Simulation summary

Bi_Ta in a-Ta50N32O18, mean over sites; RPBE on r²SCAN geometries (remark: not checked against measurements; a learned potential made the glass; some hops end in hardly any well; some hops differ from the host atom's; only 2 sites gave a value; sites were chosen for an easy hop of the host's atom); activation energy of the vacancy hop relative to Ta's own (barrier difference less binding): -0.98 eV